- O at an interstitial site in low-density amorphous InGaZnO4, ρ = 5.24 g cm⁻³, at a site where it rests at charge 0 as a peroxide ion, with O bonded to Zn at 1.96 Å, Zn at 2.10 Å, In at 2.23 Å, and O bonded to Zn at 2.01 Å, In at 2.32 Å: HISS (remark: a learned potential made the glass; not checked against measurements, and a related check on crystals missed; a single hole may be bound too weakly; one site in one model; a lower form exists) (1-/2-) CTL below the CBM 1.68 eV, (1-/2-) CTL above the VBM 1.85 eV
- O_i in a-In2O3, site-averaged value: r2SCAN (remark: a learned potential made the glass; not checked against measurements, and a related check on crystals missed; the RPA puts such levels lower in energy) (0/2-) CTL below the CBM 0.53 eV